Computed values

Compound  Symmetry  Theory  Remark  Calculated band gap [eV]  observed
CuLiP₂O₆  #15  HSE06 hybrid DFT  -  4.1  -
SrGdO₄B  #62  HSE06 hybrid DFT  -  5.7  -
GaSr₂BaO₄F  #140  GW (G₀W₀@r²SCAN)  -  6.6  -
ScAgFr₂Cl₆  #225  r²SCAN+rVV10  -  3.6  -
Ba2Pd6As3  P-62m  r2SCAN meta-GGA  -  0.0  -
VCr₂Li₃O₆  #12  r²SCAN+U  -  1.5  -
LaAmCl6  P-6  HSE06 hybrid DFT  -  2.8  -
PaS₂  #189  HSE06 hybrid DFT  -  0.0  -
CuMnP₂O₈  #1  HSE06 hybrid DFT  -  1.1  -
Ba₂Ge₅N₈  #31  HSE06 hybrid DFT  -  3.4  -
K4Tb3HoS8  R-3m  HSE06 hybrid DFT  4f levels left out  3.2  -
InNi₂Y₄Si₄  #12  r2SCAN meta-GGA  -  0.0  -
SnRh₂Ca₂  #71  r2SCAN meta-GGA  -  0.0  -
ZrRb₂F₆  #63  HSE06 hybrid DFT  -  8.2  -
CrTlK₂Cl₆  #14  HSE06 hybrid DFT  -  3.4  -
InPd₄Sb₁₂  #204  r²SCAN+rVV10  -  0.0  -
BaXe₅F₂₂As₂  #69  HSE06 hybrid DFT  -  4.6  -
LaNi2BiSb  P4/nmm  r2SCAN meta-GGA  -  0.0  -
Cs2CrBrCl5  Fmm2  HSE06 hybrid DFT  -  0.3  -
Ti₃CNS  #164  r2SCAN meta-GGA  -  0.0  -
B₄C  #8  GW (G₀W₀@r²SCAN)  -  4.0  B4C (R-3m): band gap 2.09 eV (optical measurements)
CsTmSeO₃Cl₂  #14  HSE06 hybrid DFT  4f levels left out  6.0  -
MgBaB₂O₅  #14  HSE06 hybrid DFT  -  6.5  -
Ca₅As₈  #12  HSE06 hybrid DFT  -  1.2  -